Simulation summary

Q: What does DFT (PBEsol) give for a neutral Mg-on-Al antisite in MgAu8Al2 (space group P-1) (33-atom cell)?
A: The DOS within ~0.4 eV of EF is 0.248 states/eV per atom.

Task: estimate the MGGAC result for an Al substitutional on Zn in MgCdZn₂Te₄ (space group Amm2, #38) (1-in-8 replacement).
Answer: calculated widest band gap in the vicinity of the Fermi level 2.384 eV and calculated energy gap between occupied and unoccupied states 0.000 eV

Task: estimate the BEEF-vdW result for the (11-20) surface of CoO (space group P63mc) (8.6 Å film) (remark: not the ground state; doubtful: it includes the strain energy of another functional's geometry).
Answer: surface energy σ 0.4 J m-2

Q: What does optB88-vdW give for Ru₃IrNiAl₅ (space group P4mm, #99)?
A: The DOS within ~0.4 eV of EF is 0.493 states/eV per atom.

Q: What does DFT (r2SCAN) give for Li substituting for Cu in L12 PdCu3 (space group Pm-3m) (16.7% Li)?
A: The DOS within ~0.4 eV of EF is 0.283 states/eV per atom.

Q: What does DFT (r2SCAN) give for Cu₃AgO₄ (space group Pmmm, #47)?
A: The formation enthalpy is -0.6 eV/atom.

Task: estimate the hybrid DFT (HSE06) result for CaPdZn₁₁ (space group P1̄, #2).
Answer: DOS within ~0.4 eV of EF 0.279 states/eV per atom

Task: estimate the rSCAN result for the (010) face of Si₃Ge₂Sn (space group Cm, #8) (film thickness: 8.0 Å, termination: H).
Answer: CBM depth below vacuum 3.4 eV

Task: estimate the PET-MAD-S 1.6 (machine-learned potential) result for neutral interstitial In in InGa₃Se₄Te₂ (space group Cm, #8) (30-atom cell, μi = μi(pure element)).
Answer: E_form 1.2 eV

Q: What does hybrid DFT (HSE06) give for a neutral Sr vacancy in SrIrGe3 (space group I4mm) (25-atom cell, from the pure elements) (remark: doubtful: it includes the strain energy of another functional's geometry)?
A: The E_form is 4.0 eV.

Task: estimate the r2SCAN+rVV10 result for a Sb substitutional on Se (site 3 of 3) in ZrSn₂Se₆ (space group P3̄m1, #164) (1-in-24 replacement) (remark: doubtful: it includes the strain energy of another functional's geometry).
Answer: substitution energy 1.8 eV

Task: estimate the r2SCAN+D3(BJ) result for a Na substitutional on Ag (site 2 of 2) in Ag₂ZnSiO₄ (space group Pc, #7) (1-in-8 replacement).
Answer: calculated widest band gap in the vicinity of the Fermi level 1.186 eV and calculated energy gap between occupied and unoccupied states 1.186 eV